Computed values

At the r2SCAN meta-GGA level, cubic SrTiO3 (Pm-3m) doped with Zr on 12.5% of the Ti sites (2.1×10²¹ cm⁻³) (neutral dopants in a periodic supercell, undoped r2SCAN lattice parameters, without SOC) (remark: not checked against measurements) shows a theoretical energy gap of the pure host crystal of 2.279 eV.
According to r2SCAN meta-GGA, a Li dopant on a Si site in titanium monosilicide (#62) (remark: not checked against measurements) has a heat of solution of lithium (references: bulk Li and bulk Si) of 2.19 eV.